DFT results

Sc$_5$Si$_3$ (scandium silicide) (P6$_3$/mcm), point defect Hf$_{\mathrm{Sc}}$ (8-fold site), 1 in 30
functional: GGA-PBEsol
electronic DOS in a window of about ±0.4 eV centered on the Fermi energy: 0.709 states/eV per atom